Al(Mn) in monoclinic Mn2VPO7 (Cm) (1/8 substitution) was studied in r2SCAN+rVV10, where its net spin moment of the cell equals 36 μB and its largest spin moment on one atom equals 4.282 μB.